{"compound": "tetragonal Cu₂CdGeSe₄", "system": "I-on-Se substitution, 1/16 substitution", "method": "r2SCAN", "a [angstrom]": 5.806, "length of lattice vector c [angstrom]": 11.27, "doped-site bond distance d_avg, averaged over the 4 nearest neighbours [angstrom]": 2.798, "relative variation of the volume per atom [%]": 2.779}
{"compound": "SrIrNiSb₂", "system": "(100) slab, roughly 11 angstroms thick, using the ordered phase's crystallographic axes, outermost iridium atoms replaced by cobalt", "method": "r2SCAN", "electronic density of states near the Fermi level (within about 0.2 eV) [states/eV per atom]": 0.521, "DOS spin polarization near E_F [%]": 4.02, "maximum local spin moment [μB]": 1.796}
{"compound": "Mn4GaAl5", "space_group": "C2/m", "system": "(010) surface, 7.9 Å film", "method": "r2SCAN", "specific surface energy [J m⁻²]": 1.57}
{"compound": "Ni4Al", "space_group": "I4/m", "system": "(001) surface, 3.5 Å film", "method": "LDA", "electronic density of states near the Fermi level (within about 0.2 eV) [states/eV per atom]": 1.502}
{"compound": "TlHgInBrCl₅", "space_group": "P1, triclinic", "method": "r2SCAN", "D_calc [g cm⁻³]": 4.557, "mean nearest-neighbor separation [angstrom]": 2.622, "a [angstrom]": 6.751, "b [angstrom]": 6.825, "length of lattice vector c [angstrom]": 6.971, "mean nearest-neighbour (NN) distance of chlorine for a coordination number of 2 [angstrom]": 2.632}
{"compound": "Sr₄Zn₃Si", "space_group": "Pmm2, orthorhombic", "system": "neutral interstitial H atom, 32-atom simulation cell, with respect to the elemental phases", "method": "BEEF-vdW", "remark": "doubtful: it includes the strain energy of another functional's geometry", "defect formation energy [eV]": -0.52}
{"compound": "WPt₂Ni", "system": "(100) slab, ~10 Å thick ({110} of the parent tetragonal lattice), outermost Ni replaced by Mn", "method": "r2SCAN", "net magnetization [μB per atom]": 0.37}
{"compound": "NbCl₂I₂", "space_group": "Immm, orthorhombic", "system": "neutral I vacancy defect (site 2 of 2), 40-atom simulation cell, with respect to the elemental phases", "method": "PET-OMat-S+D3(BJ) (machine-learned potential)", "defect formation energy [eV]": 1.88}
{"compound": "Rh₄CoGa₅(110) surface", "space_group": "P4/mmm, tetragonal", "system": "8.4 Å thick layer", "method": "PBEsol", "specific surface energy [J m⁻²]": 1.53}
{"compound": "V₃Rh₂Pt", "space_group": "P4/mmm, tetragonal", "method": "r²SCAN+rVV10+SOC", "electronic density of states near the Fermi level (within about 0.2 eV) [states/eV per atom]": 0.946}
{"compound": "La₂AlSi", "space_group": "Pmc2₁, orthorhombic", "system": "As-on-Si substitution, 1/8 substitution", "method": "LDA", "electronic density of states near the Fermi level (within about 0.4 eV) [states/eV per atom]": 0.896}
{"compound": "Sn₂PtS₆", "space_group": "C2/m, monoclinic", "system": "two-dimensional crystal, 1L", "method": "rev-vdW-DF2", "VBM depth below vacuum [eV]": 6.48}